Crystal	Symmetry	Case	Functional	Remark	Result
Pt2Cu3	C2/m	-	r2SCAN	-	N(E) within ~0.2 eV of E<sub>F</sub> 0.509 states/eV per atom; isotropically averaged Drude plasma energy 5.064 eV; product of resistivity and electron mean free path, averaged over directions 11.54 10⁻¹⁶ Ω m²
HgZn3STe3	P3m1	+2.4% biaxial strain in the (10-10) plane, other dimensions held	PBEsol	-	lowest optical-branch frequency at the BZ center (negative for an imaginary mode) 24.97 1/cm
KMg<sub>2</sub>BO<sub>3</sub>Br<sub>2</sub>	R32, #155	-	SevenNet-0 (machine-learned potential)	-	bulk elastic modulus 23 GPa
WMo<sub>2</sub>S<sub>5</sub>Te	P3m1, #156	ε<sub>biax</sub> = +0.5% in the (0001) plane	r2SCAN+D3(BJ)	-	mean atomic volume 19.1 Å³ per atom
Mg3TiRh4	P4/mmm	-	r2SCAN	-	lowest optical-branch frequency at the BZ center (negative for an imaginary mode) 126.5 1/cm
CdI2-type VTe<sub>2</sub>	-	-	r2SCAN+D3(BJ)+SOC	-	magnetic moment 0.43 μ_B/atom
V<sub>3</sub>Mo<sub>3</sub>Ge<sub>2</sub>Si	P-62m, #189	-	PBEsol	-	bulk elastic modulus 217 GPa
Sc6SiGeC2	Fm-3m	+1.6% biaxial strain in the (001) plane	PBEsol	without LO-TO splitting	ω<sub>max</sub>(Γ) 603 1/cm
ScGaAl<sub>2</sub>N<sub>4</sub>	P3m1, #156	uniaxial [0001] strain of -1.5%, laterally clamped	PBEsol	-	strain energy per atom 2.633 meV per atom; uniaxial stress σ (positive in tension) -4.453 GPa
YHfZr2	Cmmm	-	optB86b-vdW	-	computed band gap E<sub>g</sub> 0.00 eV
MnSeTe	P3m1	-	r2SCAN+rVV10	-	magnetic moment 1.02 μ_B/atom
rhombohedral potassium rubidium indium chloride KRb₂InCl₆	R-3	on the lattice of Cs2KInCl6	r2SCAN	without LO-TO splitting	ω<sub>max</sub>(Γ) 273 1/cm